Calculated properties

crystal; symmetry; method; formation energy [eV per atom]; measured
ordered ZnS0.75Te0.25; Cm, monoclinic; PBEsol; -0.66; -
Mg2PI; R3m; PBE+D3(BJ); -0.68; -
ordered PbS0.5Se0.5; P3m1, trigonal; PBE; -0.47; -
L10 NiPt; -; AM05; -0.07; Pt0.5Ni0.5 (alloy, Fm-3m): formation enthalpy -9.264 kJ/mol (298 K, solid solution, from solid Pt and Ni)